First-principles data

When a Ga atom (bonded to 3 O and 1 H; to 4 O without the defect; 1.78 Å from the defect) at an O vacancy holding one H (charge +1; as H on metal; the missing O was bonded to 2 Ga and 2 Zn; nearest metals Ga at 1.8 Å, Ga at 1.9 Å, Zn at 2.6 Å, Zn at 3.3 Å and Zn at 3.6 Å) in a-InGaZnO<sub>4</sub> at a low density of 5.24 g/cm³ is calculated with HSE06 on r²SCAN geometries (remark: such values missed their lab check; a learned potential made the glass), the ⁷¹Ga quadrupolar coupling constant C_Q is 30.0 MHz.